Calculated properties

InGaZnO4 in the amorphous phase, Ga atom (bonded to 4 O; to 5 O without the defect; 2.45 Å from the defect) at interstitial H (charge +1; as a hydroxyl; nearest metals Ga at 2.4 Å, Zn at 2.6 Å, Ga at 2.6 Å, Ga at 3.1 Å and Zn at 3.1 Å)
functional: LAK on r2SCAN geometries
remark: such values missed their lab check; a learned potential made the glass; the sign means little, as η is near 1
quadrupole coupling C_Q of ⁷¹Ga: 16.3 MHz